Calculated properties

Crystal  Symmetry  Method  Remark  Result  measured
copper(III) oxide  R-3c  r2SCAN+U  -  total magnetic moment per atom 0.0 μB per atom  -
MgAlO(PO₄)  P2₁/c  r2SCAN+rVV10  -  shear modulus of elasticity 46 GPa; Young's modulus (Y) 119 GPa  -
Co2(AsO4)Cl  P21/m  DFT (r2SCAN)  -  theoretical direct band gap 1.60 eV  -
SC16 gallium arsenide  -  DFT (r2SCAN)  -  theoretical density 5.70 g/cm^3; energy relative to competing phases 164 meV atom⁻¹; cohesive energy (E_coh) 3.14 eV per atom; total DOS at the Fermi energy 0.00 per eV per atom  GaAs (F-43m): cohesive energy = 146 kcal/mol; GaAs (cubic, F-43m): density = 5.32 g/cm³ (298 K)
ZnAl₂GeN₄  I-42m  r2SCAN+rVV10  -  bulk modulus 203 GPa  -
chalcopyrite-type LiPN₂  -  DD-RSH-CAM  -  theoretical E_gap 6.3 eV  -
cryolite-type sodium hexafluoroindate  -  r2SCAN+rVV10  -  shear modulus of elasticity 24 GPa; Young's modulus (Y) 63 GPa  -
Rb₂V₃O₈  P4bm  derived from the RPA on the spins' coupling (on r2SCAN+U's orbitals)  too small to rank the orders  RPA stabilization energy of the lowest antiferro- or ferrimagnetic order over FM 0.0 meV per magnetic atom  -
Ca₃Ag₂Zn₂P₄  P-3m1  hybrid DFT (HSE06)  -  theoretical E_gap 0.1 eV  -
BaSn₃S₄  Pm  DFT (r2SCAN)  -  bulk modulus 35 GPa  -
CsCuCoF₆(110) surface  C2/c  DFT (r2SCAN)  may be polar  E_surf 0.5 J m-2  -
CaAl₂As₂  R-3m  r2SCAN+rVV10  -  theoretical density 3.51 g/cm^3; energy relative to competing phases 34 meV atom⁻¹; cohesive energy (E_coh) 3.98 eV per atom  -
NaScTe₂  R-3m  DFT (r2SCAN)  -  theoretical density 4.63 g/cm^3; energy relative to competing phases -90 meV atom⁻¹; cohesive energy (E_coh) 3.83 eV per atom  -
PuGa₄  Imma  DFT (r2SCAN)  -  maximum magnetic moment on an individual atom 5.00 Bohr magnetons; μ_0M 0.00 T; Fermi-level spin polarization magnitude 0.00 %; energy change from FM to the most stable non-FM ordering -61 meV per magnetic atom  -
Sc₆Fe₂In  Immm  r2SCAN+DMFT at 600 K with a fixed double counting  -  proportion of states on the magnetic ions at the poorer edge of the DMFT band gap, defined as 0 if the gap is absent or set by a broad band 0.00 %  -
magnesium hafnate  R3c  the RPA on the volume (on r2SCAN's orbitals)  -  V_0 (RPA) 11.31 Å^3/atom  -
LuAs₃O₉  Cc  hybrid DFT (HSE06)  -  theoretical E_gap 5.3 eV  -
ZnInAlS₄  I-4  DFT (r2SCAN)  -  total magnetic moment per atom 0.0 μB per atom  -
TaOs3  P63/mmc  DFT (r2SCAN)  -  bulk modulus 357 GPa  -
BaGdZn₂Ge₂  P-3m1  DFT (r2SCAN)  -  bulk modulus 62 GPa  -
rock-salt barium polonide(100) surface  -  r2SCAN+rVV10  -  E_surf 0.4 J m-2  -
K₃GeTe₃  C2/c  r2SCAN+rVV10  -  enthalpy of formation -1.0 eV per atom  -
SrCa(O₂)₂  P4/mmm  DFT (r2SCAN)  -  theoretical density 4.08 g/cm^3; energy relative to competing phases 77 meV atom⁻¹; cohesive energy (E_coh) 4.59 eV per atom  -
Co₄GaSn₃(11-20) surface  R3  DFT (r2SCAN)  -  E_surf 1.1 J m-2  -